{"formula": "SrBe2PAs", "sg": "I4mm", "xc": "PET-OMAD-S (machine-learned potential)", "shear modulus (Hill average) [GPa]": 32.48, "Young's modulus (Hill average) [GPa]": 84.82, "elastic constant C11 [GPa]": 151.7, "elastic constant C12 [GPa]": 34.40, "elastic constant C13 [GPa]": 42.02, "elastic constant C33 [GPa]": 117.8}
{"formula": "NaCaCdAs", "sg": "F-43m", "xc": "PET-OMAD-S (machine-learned potential)", "shear modulus (Hill average) [GPa]": 18.89, "Young's modulus (Hill average) [GPa]": 48.24, "elastic constant C11 [GPa]": 60.38, "elastic constant C12 [GPa]": 23.91, "elastic constant C44 [GPa]": 19.34, "Poisson's ratio (Hill average)": 0.277}
{"formula": "InGaSe2", "sg": "R3m", "xc": "rVV10", "shear modulus (Hill average) [GPa]": 15.45, "Young's modulus (Hill average) [GPa]": 39.44, "elastic constant C11 [GPa]": 70.46, "elastic constant C12 [GPa]": 21.34, "elastic constant C13 [GPa]": 14.35, "elastic constant C33 [GPa]": 37.94}
{"formula": "SnMg3SeTe3", "sg": "Pmm2", "xc": "SevenNet-l3i5 (machine-learned potential)", "remark": "doubtful: the cell is unstable against strain in DFT", "shear modulus (Hill average) [GPa]": 4.96, "Young's modulus (Hill average) [GPa]": 14.11, "Poisson's ratio (Hill average)": 0.424, "longitudinal speed of sound in a polycrystal [km/s]": 3.134, "transverse speed of sound in a polycrystal [km/s]": 1.141, "elastic Debye temperature [K]": 117.3}
{"formula": "LaAg2InO4", "sg": "P-3m1", "xc": "GGA-PBEsol", "shear modulus (Hill average) [GPa]": 20.92, "Young's modulus (Hill average) [GPa]": 58.83, "elastic constant C11 [GPa]": 132.9, "elastic constant C12 [GPa]": 73.22, "elastic constant C13 [GPa]": 83.04}
{"formula": "Sc4AlIn3O12", "sg": "P-1", "xc": "GGA-PBEsol", "shear modulus (Hill average) [GPa]": 64.88, "Young's modulus (Hill average) [GPa]": 172.7, "highest zone-centre vibration of the computed cell [cm⁻¹]": 659.8, "Poisson's ratio (Hill average)": 0.331, "longitudinal speed of sound in a polycrystal [km/s]": 6.829, "transverse speed of sound in a polycrystal [km/s]": 3.433}
{"formula": "MgK2ZnH6", "sg": "Fm-3m", "xc": "GGA-PBEsol", "shear modulus (Hill average) [GPa]": 33.96, "Young's modulus (Hill average) [GPa]": 80.44, "elastic constant C11 [GPa]": 72.72, "elastic constant C12 [GPa]": 27.38, "elastic constant C44 [GPa]": 44.52, "highest zone-centre vibration of the computed cell [cm⁻¹]": 1362}
{"formula": "Ti2Si5C7", "sg": "R3m", "xc": "GGA-PBEsol", "shear modulus (Hill average) [GPa]": 87.26, "Young's modulus (Hill average) [GPa]": 228.9, "elastic constant C11 [GPa]": 399.2, "elastic constant C12 [GPa]": 114.0, "elastic constant C13 [GPa]": 93.69}
{"formula": "SrTiPt2In", "sg": "I-4m2", "xc": "PET-MAD-S 1.6 (machine-learned potential)", "shear modulus (Hill average) [GPa]": 29.38, "Young's modulus (Hill average) [GPa]": 79.86, "elastic constant C11 [GPa]": 119.1, "elastic constant C12 [GPa]": 75.18, "elastic constant C13 [GPa]": 79.48, "elastic constant C33 [GPa]": 153.2}
{"formula": "Hg2Cd2SeTe3", "sg": "Fmm2", "xc": "PET-OMAD-S (machine-learned potential)", "shear modulus (Hill average) [GPa]": 12.35, "Young's modulus (Hill average) [GPa]": 33.80, "Poisson's ratio (Hill average)": 0.368, "longitudinal speed of sound in a polycrystal [km/s]": 2.938, "transverse speed of sound in a polycrystal [km/s]": 1.341, "elastic Debye temperature [K]": 140.5}
{"formula": "In4Ga2As3PSb2", "sg": "P1", "xc": "PET-OMAD-S (machine-learned potential)", "shear modulus (Hill average) [GPa]": 25.34, "Young's modulus (Hill average) [GPa]": 65.55, "highest zone-centre vibration of the computed cell [cm⁻¹]": 327.7, "energy of mixing from In2GaAs2Sb and In2GaP2Sb in the Cm structure [meV/atom]": -1.045, "Poisson's ratio (Hill average)": 0.293, "Vickers hardness (empirical estimate) [GPa]": 3.827}
{"formula": "CsCuC2", "sg": "P4/mmm", "xc": "B3LYP+SOC", "shear modulus (Hill average) [GPa]": 11.28, "Young's modulus (Hill average) [GPa]": 29.30, "elastic constant C11 [GPa]": 22.45, "elastic constant C12 [GPa]": 10.07, "elastic constant C13 [GPa]": 0.37, "elastic constant C33 [GPa]": 233.6}
{"formula": "ScMgPd6", "sg": "P4/mmm", "xc": "PET-MAD-S 1.6 (machine-learned potential)", "shear modulus (Hill average) [GPa]": 50.97, "Young's modulus (Hill average) [GPa]": 135.3, "elastic constant C11 [GPa]": 171.5, "elastic constant C12 [GPa]": 111.9, "elastic constant C13 [GPa]": 110.7, "elastic constant C33 [GPa]": 168.3}
{"formula": "Sr2HfTe4", "sg": "Pbam", "xc": "PET-OMat-S (machine-learned potential)", "shear modulus (Hill average) [GPa]": 16.43, "Young's modulus (Hill average) [GPa]": 42.29, "Poisson's ratio (Hill average)": 0.287, "longitudinal speed of sound in a polycrystal [km/s]": 3.092, "transverse speed of sound in a polycrystal [km/s]": 1.690, "elastic Debye temperature [K]": 170.5}
{"formula": "MgSc2In", "sg": "Cmcm", "xc": "PET-OMAD-S (machine-learned potential)", "shear modulus (Hill average) [GPa]": 30.91, "Young's modulus (Hill average) [GPa]": 78.94, "Poisson's ratio (Hill average)": 0.277, "longitudinal speed of sound in a polycrystal [km/s]": 4.794, "transverse speed of sound in a polycrystal [km/s]": 2.662, "elastic Debye temperature [K]": 316.0}
{"formula": "ZnCu2GeTeSe3", "sg": "Cm", "xc": "PET-OMat-S+D3(BJ) (machine-learned potential)", "shear modulus (Hill average) [GPa]": 24.85, "Young's modulus (Hill average) [GPa]": 65.94, "Poisson's ratio (Hill average)": 0.327, "longitudinal speed of sound in a polycrystal [km/s]": 4.105, "transverse speed of sound in a polycrystal [km/s]": 2.083, "elastic Debye temperature [K]": 245.1}
{"formula": "LiBaAs", "sg": "P-6m2", "xc": "GGA-PBEsol", "shear modulus (Hill average) [GPa]": 24.53, "Young's modulus (Hill average) [GPa]": 60.41, "elastic constant C11 [GPa]": 78.24, "elastic constant C12 [GPa]": 22.47, "elastic constant C13 [GPa]": 13.97}
{"formula": "RuCo2Si3", "sg": "P4/mmm", "xc": "PET-OMAD-S (machine-learned potential)", "shear modulus (Hill average) [GPa]": 89.27, "Young's modulus (Hill average) [GPa]": 238.0, "elastic constant C11 [GPa]": 325.9, "elastic constant C12 [GPa]": 211.1, "elastic constant C13 [GPa]": 162.8, "elastic constant C33 [GPa]": 414.0}
{"formula": "NbCu2Al", "sg": "P4mm", "xc": "MACE-MPA-0 (machine-learned potential)", "shear modulus (Hill average) [GPa]": 62.62, "Young's modulus (Hill average) [GPa]": 165.4, "elastic constant C11 [GPa]": 202.4, "elastic constant C12 [GPa]": 133.9, "elastic constant C13 [GPa]": 132.4, "elastic constant C33 [GPa]": 182.4}
{"formula": "Al2S2Te", "sg": "I41md", "xc": "PET-OMAD-S (machine-learned potential)", "shear modulus (Hill average) [GPa]": 21.14, "Young's modulus (Hill average) [GPa]": 51.26, "elastic constant C11 [GPa]": 74.32, "elastic constant C12 [GPa]": 7.34, "elastic constant C13 [GPa]": 14.84, "elastic constant C33 [GPa]": 47.71}
{"formula": "Ca2Fe3CoSi2P2", "sg": "C2", "xc": "MACE-MPA-0 (machine-learned potential)", "shear modulus (Hill average) [GPa]": 78.00, "Young's modulus (Hill average) [GPa]": 188.0, "highest zone-centre vibration of the computed cell [cm⁻¹]": 370.2, "energy of mixing from CaCo2SiP and CaFe2SiP in the I4mm structure [meV/atom]": -7.021, "Poisson's ratio (Hill average)": 0.205, "longitudinal speed of sound in a polycrystal [km/s]": 6.634}
{"formula": "NaCuZnSnSe4", "sg": "I-4", "xc": "GGA-PBEsol", "shear modulus (Hill average) [GPa]": 13.19, "Young's modulus (Hill average) [GPa]": 36.27, "elastic constant C11 [GPa]": 60.07, "elastic constant C12 [GPa]": 42.76, "elastic constant C13 [GPa]": 42.16}
{"formula": "CdMg3Se2STe", "sg": "Cm", "xc": "PET-OMAD-S (machine-learned potential)", "shear modulus (Hill average) [GPa]": 13.34, "Young's modulus (Hill average) [GPa]": 36.48, "Poisson's ratio (Hill average)": 0.367, "longitudinal speed of sound in a polycrystal [km/s]": 4.074, "transverse speed of sound in a polycrystal [km/s]": 1.867, "elastic Debye temperature [K]": 208.1}
{"formula": "In5Ga2As3Sb4", "sg": "R3m", "xc": "PET-MAD-S 1.6 (machine-learned potential)", "shear modulus (Hill average) [GPa]": 24.17, "Young's modulus (Hill average) [GPa]": 62.15, "elastic constant C11 [GPa]": 82.56, "elastic constant C12 [GPa]": 31.17, "elastic constant C13 [GPa]": 28.09, "elastic constant C33 [GPa]": 96.25}